First-principles data

We ran PBE on FeCo$_{7}$ [Cmm2] (-1% uniaxial strain parallel to [010]) and found that its density of states within about 0.2 eV of the Fermi energy is 0.874 states/eV per atom, its spin polarisation in the vicinity of the Fermi level is -64.28 %, its largest atomic spin magnetic moment is 2.538 μB, its strain energy is 1.160 meV/atom and its longitudinal stress in uniaxial tension (+) or compression (−) is -3.408 GPa. When antifluorite Ir$_{2}$P is calculated with PBEsol, the density of states within about 0.2 eV of the Fermi energy is 0.312 states/eV per atom, the ⟨v$_{F}$⟩ is 9.607 10⁵ m/s, the shear modulus (VRH average) is 104.5 GPa, the aggregate Young's modulus Y (VRH) is 281.6 GPa, the c$_{11}$ is 632.5 GPa and the c$_{12}$ is 145.4 GPa. When Sc$_{4}$C$_{2}$Ge [R3m] (cell parameters taken from In$_{4}$C$_{2}$Ge) is calculated with LDA, the density of states within about 0.2 eV of the Fermi energy is 0.829 states/eV per atom. We ran r²SCAN on TaMnRuAl [F$\bar{4}$3m] ((001) plane strained biaxially by -1.5%) and found that its density of states within about 0.2 eV of the Fermi energy is 0.698 states/eV per atom, its ⟨v$_{F}$⟩ is 2.307 10⁵ m/s, its spin polarisation in the vicinity of the Fermi level is -95.27 % and its largest atomic spin magnetic moment is 1.106 μB. When TbYNi$_{4}$ [F$\bar{4}$3m] ((001) plane strained biaxially by -2%) is calculated with PBEsol, the density of states within about 0.2 eV of the Fermi energy is 1.787 states/eV per atom, the spin polarisation in the vicinity of the Fermi level is -75.83 %, the largest atomic spin magnetic moment is 5.784 μB, the strain energy is 9.172 meV/atom and the mean in-plane stress (negative in compression) is -3.834 GPa. When PtPdSi$_{2}$ [P2$_{1}$/m] (+2.4% uniaxial strain parallel to [001]) is calculated with LDA, the density of states within about 0.2 eV of the Fermi energy is 0.280 states/eV per atom. When Cd [R$\bar{3}$m] is calculated with r²SCAN+D3(BJ), the density of states within about 0.2 eV of the Fermi energy is 0.278 states/eV per atom. We ran PBEsol on PdCuIn [P3m1] and found that its density of states within about 0.2 eV of the Fermi energy is 0.354 states/eV per atom and its ⟨v$_{F}$⟩ is 8.403 10⁵ m/s. We ran PBE on bcc Fe and found that its density of states within about 0.2 eV of the Fermi energy is 0.960 states/eV per atom, its ⟨v$_{F}$⟩ is 3.958 10⁵ m/s, its spin polarisation in the vicinity of the Fermi level is 47.48 %, its shear modulus (VRH average) is 85.77 GPa, its aggregate Young's modulus Y (VRH) is 224.7 GPa and its c$_{11}$ is 281.8 GPa. Experimentally, it has a shear modulus of 82 GPa (α, 293 K), a Young's modulus of 210 GPa (welded) and a C11 of 237 GPa (bcc, 250 K). We ran PBE on a 2D sheet of VSe$_{2}$ (uniaxial Δa/a$_{0}$ = +1.5%, with a the shortest lattice vector) and found that its density of states within about 0.2 eV of the Fermi energy is 0.474 states/eV per atom, its spin polarisation in the vicinity of the Fermi level is -7.14 %, its largest atomic spin magnetic moment is 0.768 μB, its strain energy is 1.196 meV/atom and its uniaxial stress (tension positive) is 0.951 N/m. When NbWS$_{3}$Te [P3m1] is calculated with LDA, the density of states within about 0.2 eV of the Fermi energy is 0.465 states/eV per atom. When Fe$_{4}$Co$_{3}$Pt [P4/mmm] is calculated with PBEsol, the density of states within about 0.2 eV of the Fermi energy is 0.709 states/eV per atom, the spin polarisation in the vicinity of the Fermi level is -54.09 % and the largest atomic spin magnetic moment is 2.789 μB.